First-principles data

InGaZnO4 in the amorphous state, O atom (bonded to 2 Ga and 1 Zn; 3.63 Å from the defect) at interstitial H (charge -1; as a hydroxyl; nearest metals Ga at 2.5 Å, Ga at 2.7 Å, In at 2.8 Å, Ga at 3.2 Å and Zn at 3.2 Å) / r²SCAN (remark: not checked against measurements; a learned potential made the glass; it may ionize in a larger cell; metals trap two of the electrons, and in HSE06 such forms are almost never as stable as charge +1; includes a lasting rearrangement of the glass; without the cell's charged background, about 0.2 eV higher per unit of positive charge; with the core hole its sign may differ) / initial-state O 1s binding-energy shift (relative to its element's mean in the defect-free film): 0.78 eV / initial-state O 1s binding-energy shift (relative to the same atom without the defect): 0.09 eV
amorphous SiO2 surface with 4.1 OH groups per nm², band of the Si-O stretch of OH bonded to Si (mixed with the motion of the slab's own bonds; the lower in wavenumber of 2 such; one mode per cell) at the reacting site after the step O-H* + SiMe2(NMe2)2 → O-SiMe(NMe2)2* + CH4, 1.5 nm² cell / rev-vdW-DF2 (remark: one small patch, and a learned potential made the glass; the product may have lower forms) / mean length of the stretching bonds: 1.638 Å
monoclinic (P21/c) Hf0.5Zr0.5O2 with Bi on 12.5% of the cation sites and compensating vacancies on 3.12% of the O sites, stress-free, one quasi-random Hf14Zr14Bi4O62 cell / GGA-PBEsol (remark: not checked against measurements) / shortest edge of the pseudocubic cell: 5.192 Å / middle edge of the pseudocubic cell: 5.206 Å / longest edge of the pseudocubic cell: 5.393 Å
bond scission in adsorbed N2H4 to give 2 NH2* on Ru(10-11) / rev-vdW-DF2 (remark: not checked against measurements) / reaction energy (each species adsorbed separately): -2.09 eV
clean TiN(100) surface after uptake of 16.8 O atoms/nm², reaction 1/2 O2(g) → O(surface), 0.71 nm² cell / r2SCAN+rVV10 (remark: not checked against measurements; a rebuilt layer, which a real surface needn't reach; the slab may be too thin) / mean reaction energy (from zero up to this coverage): -3.28 eV / mean reaction energy (from 11.2 per nm² up to this coverage): -3.17 eV
amorphous gallium zinc oxide with an atomic Ga:Zn ratio of 2:1, O atom (bonded to 2 Ga and 2 Zn at 1.89 to 2.15 Å), defect-free, quenched sample 2 / HSE06 on r2SCAN geometries (remark: such values missed their lab check; a learned potential made the glass) / quadrupole coupling C_Q of ¹⁷O: -3.19 MHz
hexagonal La2O3 (space group P-3m1), Fe migration by the vacancy mechanism, path: the lowest for long-range travel within one plane, on La's site, paired with a vacancy of La, charge -3 / r²SCAN (remark: a rival form or path lies close; the supercell may bias an open shell's anisotropy; not checked against measurements) / slope of the migration barrier with tensile biaxial strain in the (001) plane: 51 meV/% / slope of the migration barrier with tensile strain under uniaxial stress along [100] (minimum over orientations): -14 meV/% / slope of the migration barrier with tensile strain under uniaxial stress along [100] (maximum over orientations): 28 meV/%
gas-phase ion-pair formation e⁻ + SiF2(OtBu) → SiF2⁻ + OtBu⁺ (rearranged) + e⁻ / ωB97M-V//ωB97X-D3(BJ) (remark: not checked against measurements) / thermochemical threshold energy at 0 K: 8.36 eV
gas-phase dissociation InMe(tBu)⁻ → In(tBu) + CH3⁻ / ωB97M-V//ωB97X-D3(BJ) (remark: not checked against measurements) / dissociation energy at 0 K: 2.51 eV
Y–O bond cleavage in Y(OH)2(H2O)-OY(OH)2(H2O) (a cluster model of Y2O3) by HF together with H3O⁺ in aqueous solution, 3 further explicit waters, etchant at 1 mol/L, its parts already together, a path on which the metal first binds the new group / ωB97M-V/SMD//B3LYP-D4 (remark: this method missed its lab check; includes the metal's uptake of water; the metal may hold too few waters; forms with a further bridge, which can be much lower, were left out) / electronic energy of the reactant complex relative to the separated reactants: -286.5 kJ/mol / electronic energy of the first transition state relative to the separated reactants (Y-F forms): -272.2 kJ/mol / electronic energy of the first intermediate relative to the separated reactants (with the bond whole and a new group other than water on the metal): -298.9 kJ/mol / electronic energy of the second transition state relative to the separated reactants (2 H transfers): -257.0 kJ/mol / electronic energy of the second intermediate relative to the separated reactants (with the bond whole and a new group other than water on the metal): -271.0 kJ/mol / electronic energy of the third transition state relative to the separated reactants (Y-O breaks): -259.8 kJ/mol
α-gallium oxide, Zn-for-Ga substitution (ZnGa), charge -1, no free-carrier scattering, 1e20 defects/cm³, averaged over directions / PBEsol (partly with r2SCAN force constants) + T-matrix and Boltzmann transport (remark: the same calculation in r2SCAN missed its lab check on dopants that give free carriers; the defect's scattering is probably a little low) / lattice thermal conductivity at 200 K: 25.1 W/(m K) / lattice thermal conductivity at 400 K: 10.7 W/(m K) / lattice thermal conductivity at 600 K: 6.97 W/(m K)
gas-phase ion-pair formation e⁻ + NtBu → tBu⁻ + N⁺ + e⁻, parent molecule: tert-butylnitrene / B2GP-PLYP-D3(BJ)//ωB97X-D3(BJ) (remark: not checked against measurements) / thermochemical threshold energy at 0 K: 17.61 eV
bare Cu(100), ordered monolayer of the alkyne C10H18 (R-C≡CH → RCC* + ½ H2, R = octyl), 4.51 molecules per nm², 2 per cell / rev-vdW-DF2 (remark: this kind of calculation missed its lab check; such tilts were far too large) / mean tilt of the tails from the surface normal: 38 degrees
a stack of MoS2, WS2 and MoS2 (bottom to top) in AbA CaC AbA stacking, sites lettered from the bottom, anions in capitals, strained to a common lattice / r2SCAN+rVV10 (remark: not checked against measurements) / lattice constant: 3.172 Å / biaxial strain of the MoS2 layer: 0.02 % / biaxial strain of the WS2 layer: -0.04 % / interlayer binding energy (per interface): 21.93 meV/Å² / electrostatic potential step (vacuum above minus below): 0.0 mV / out-of-plane 2D polarization (positive upward): 0.000 pC/m
gas-phase dissociative ionization e⁻ + Co(CO)(NO)(SMe2) → Co(NO)(SMe2)⁺ + CO + 2 e⁻ / ωB97M-V//ωB97X-D3(BJ) (remark: not checked against measurements; far from the other functionals; spin-contaminated; a ground state's spin is unsure) / thermochemical threshold energy at 0 K: 7.35 eV
monoclinic Al7ScN8 (space group Cm, #8), O at an interstitial site (O(i)), an ordered alloy / r²SCAN / distance from the O atom to its nearest neighbour, N (charge +1): 1.39 Å / distance from the O atom to its nearest neighbour, N (charge 0): 1.50 Å / distance from the O atom to its nearest neighbour, Al (charge -2): 1.84 Å